Simulation summary

According to r²SCAN+rVV10, TlInSb<sub>2</sub>O<sub>8</sub> (No. 44) has a calculated E<sub>g</sub> of 0.58 eV. At the DFT-r2SCAN level, CsTl<sub>3</sub>F<sub>4</sub> (No. 35) shows a calculated E<sub>g</sub> of 3.72 eV. According to DFT-r2SCAN, Ti<sub>6</sub>IrGe (No. 210) has a calculated E<sub>g</sub> of 0.00 eV. According to GW (G0W0 from r²SCAN), Ca<sub>3</sub>AsCl<sub>3</sub> (No. 221) has a calculated E<sub>g</sub> of 3.91 eV. According to DFT-HSE06, KLuHgTe<sub>3</sub> (No. 160) has a calculated E<sub>g</sub> of 1.43 eV. At the GW (G0W0 from HSE06) level, Ba<sub>2</sub>MgH<sub>6</sub> (No. 164) shows a calculated E<sub>g</sub> of 5.12 eV. At the DFT-r2SCAN level, FePdCu (Imm2) shows a calculated E<sub>g</sub> of 0.00 eV. According to r²SCAN+U, Sr<sub>3</sub>Bi<sub>2</sub>Fe<sub>2</sub>O<sub>9</sub> (No. 39) has a calculated E<sub>g</sub> of 0.77 eV.